DFT results

Compound & Space group & Theory & Result \\
\hline
NaSr2LaS4 & #10 & r²SCAN+rVV10 & volume 26.1 A^3/atom \\
Mn3Co4Ge6 & #35 & r²SCAN & net magnetic moment μ 0.80 μB per atom \\
Mg2PoSe & #122 & r²SCAN shifted to the HSE06 gap + spin-orbit coupling & ordinary refractive index at 589 nm 2.63; refractive index n_c at 589 nm 2.62 \\
MnPt6Ge & P4/mmm & r²SCAN & magnitude of m_s(Mn) with SOC 4.16 Bohr magnetons \\
Tl2SnBr6 & I4/m & r²SCAN+rVV10 & electron occupation of the 6s subshell per thallium atom 2.0; occupied Tl 6s band center relative to the valence band maximum -3.28 eV; electron occupation of the 6p subshell per thallium atom 0.7; electron occupation of the 5s subshell per tin atom 1.2; occupied Sn 5s band center relative to the valence band maximum -7.50 eV; electron occupation of the 5p subshell per tin atom 1.9 \\
NaLiSeO4 & I-4 & HSE06 & calculated minimum direct energy gap 6.43 eV; calculated E_gap with SO coupling 6.17 eV \\
YIr3P2 & #12 & r²SCAN & Y-4d N(E_F) per eV per Y atom 0.18; Ir-5d N(E_F) per eV per Ir atom 0.22; P-3p N(E_F) per eV per P atom 0.10 \\
LaWO4F & #12 & r²SCAN & ΔH_f -3.14 eV per atom \\